Calculated properties

According to ωB97M-V//r2SCAN+rVV10, atomic O adsorbed on hydroxylated rutile SnO2(110), with 4.7 terminal OH and 4.7 bridging OH per nm² (coverage 0.78 per nm², reacted: O2H (with OH from the surface, on Sn)) (remark: not checked against measurements; depends on the slab's thickness; other products may be lower) has a reactive adsorption energy from the gas (negative if exothermic) of -1.82 eV.